[PBEsol] (2×1)-reconstructed Si(100) surface with each dimer capped by one OH and one H and all OH on the same side of the row, band of the Hf-N stretch of N bonded to two C and Hf (3 modes per cell) at the reacting site after the step O-H* + Hf(NEtMe)4 → O-Hf(NEtMe)3* + HNEtMe, 1.2 nm² cell (remark: the product may have lower forms): intensity-weighted harmonic frequency ΣI_iω_i/ΣI_i = 539 1/cm